[HSE] Cs2CdF4 (I4/mmm): ρ = 4.982 g/cc, mean distance to the closest neighbouring atom = 2.456 angstrom, length of lattice vector a = 4.522 angstrom, unit cell dimension c = 14.80 angstrom, ⟨d⟩ from the Cd site to its 6 NNs = 2.246 angstrom